Computed values

When AlSmO3 (Pnma) is measured, the shear modulus is 123 GPa (perovskite, isotropic aggregate). With GGA-PBEsol, we obtain for AlSmO3 (Pnma) an isotropic modulus of rigidity of 117 GPa, an orientation-averaged Young's modulus of 291 GPa, an isotropic Poisson's ratio of 0.248, a C11 of 289 GPa, a C12 of 107 GPa and a C13 of 120 GPa.